DFT results

Crystal & Symmetry & Case & Functional & Remark & Result & lab value \\
\hline
Al4SiO8 & C2/m & (001) surface, 7.4 Å film & PBEsol & - & surface energy 1.70 J/m2 & - \\
orthorhombic Co₂FeWP₂(100) surface & Pmn2₁, No. 31 & 3.6-Å-thick slab & PBEsol & - & surface energy 2.52 J/m2 & - \\
tetragonal ordered Ba₀.₅Sr₀.₅Hf₀.₅Ti₀.₅O₃ & P4/nmm, No. 129 & - & MACE-MPA-0 (machine-learned potential) & - & volume 13.7 Å³/atom & - \\
trigonal ordered WS₁.₇₅Se₀.₂₅ & P3m1, No. 156 & Nb atom occupying a W lattice site (site 1 of 4), on 1 of 16 sublattice sites & PBE+D3(BJ) & - & substitution energy -0.73 eV & - \\
trigonal CrMo₃N₄ & P3̄m1, No. 164 & - & PET-OMat-S (machine-learned potential) & - & elastic constant C44 203.6 GPa; Poisson's ratio (Hill average) 0.247; longitudinal speed of sound in a polycrystal 8.233 km/s; transverse speed of sound in a polycrystal 4.770 km/s; elastic Debye temperature 738.9 K & - \\
r-BN & R3m & - & r²SCAN & - & mean electron mass 0.50 m_e & - \\
monoclinic ordered InAs₀.₆Sb₀.₄ & Cm, No. 8 & - & SevenNet-l3i5 (machine-learned potential) & - & shear modulus (Hill average) 16.92 GPa; Young's modulus (Hill average) 44.79 GPa & - \\
CdHg2S3 & P3m1 & (11-20) surface, 8.5 Å film & HSE06 & - & computed band gap 1.71 eV & - \\
Cs2ZrI6 & Fm-3m & (111) surface, 6.7 Å film & PBEsol & - & mean distance to the nearest neighbour 3.076 Å; distance between the film's outermost nuclei 3.326 Å; shortest distance between two atoms 2.851 Å & - \\
trigonal VWS₃Se & P3m1, No. 156 & Cl atom occupying a Se lattice site, 25% Cl-doped & PBE+D3(BJ) & - & density of states within about 0.4 eV of the Fermi level 0.325 states/eV per atom & - \\
A15 IrTi₃ & - & Pt atom occupying an Ir lattice site, on 1 of 8 sublattice sites & PBEsol & - & substitution energy -0.35 eV & - \\
rhombohedral AlBiGaScO₆ & R3, No. 146 & - & MACE-MPA-0 (machine-learned potential) & - & elastic Debye temperature 475.0 K & - \\
AlB2-type HfB2 & P6/mmm & neutral H interstitial, 24-atom cell & PBEsol & - & density of states within about 0.4 eV of the Fermi level 0.125 states/eV per atom & - \\
ZnWO4 & P2/c & (001) surface, 5.0 Å film & PBE & - & mean distance to the nearest neighbour 1.817 Å; distance between the film's outermost nuclei 4.269 Å; shortest distance between two atoms 1.797 Å & - \\
rock-salt SrS & Fm-3m & (110) surface, 12.7 Å film & PBE & - & computed smallest direct gap 2.204 eV & bulk SrS (NaCl structure, Fm-3m): smallest direct gap 4.83 eV (2 K, at X) \\
monoclinic ordered PtGe₀.₁₂₅Si₀.₈₇₅ & Pm, No. 6 & As atom occupying a Si lattice site (site 1 of 5), 7.14% As-doped & r²SCAN & - & density of states within about 0.4 eV of the Fermi level 0.250 states/eV per atom & - \\
K3LiNb4O12 & R3m & - & LDA & doubtful: it includes the strain energy of another functional's geometry & energy of mixing from LiNbO3 and KNbO3 in the R3c structure 33.75 meV/atom & - \\
orthorhombic ordered Zr₀.₅Ti₀.₅NCl & Pmm2, No. 25 & isolated sheet, 1 layer thick & MACE-MPA-0+D3(BJ) (machine-learned potential) & - & cleavage energy 0.30 J/m2 & - \\
triclinic ordered Sn₀.₂₅Si₀.₂₅Ge₀.₅ & P1, No. 1 & neutral Sn-site vacancy (site 2 of 3), 24-atom cell, chemical potentials of the pure elements & LAK & doubtful: it includes the strain energy of another functional's geometry & defect formation energy 2.35 eV & - \\
ZrSiC2 & P3m1 & As substituting for C (site 2 of 6), 1 in 24 & PBEsol & - & substitution energy 0.37 eV & - \\
Li4PbSe2I2 & P4/mmm & Sb substituting for Se, 12.5% Sb & PBEsol & - & lattice constant a 4.707 Å; lattice constant c 11.20 Å; mean distance from the doped site to its 4 nearest neighbours 2.671 Å; change in volume per atom 1.425 % & - \\
tetragonal FeSe (iron monoselenide) & P4/nmm, No. 129 & isolated sheet, 3-layer stack & revPBE & doubtful & computed band gap 0.00 eV & - \\
ZrSi2-type hafnium disilicide(100) surface & - & 5.5-Å-thick slab & r²SCAN & - & density of states within about 0.2 eV of the Fermi level 0.651 states/eV per atom & - \\
rhombohedral ZnSiN₂ (zinc silicon nitride) & R3m, No. 160 & - & MACE-MPA-0 (machine-learned potential) & - & bulk modulus 163 GPa & - \\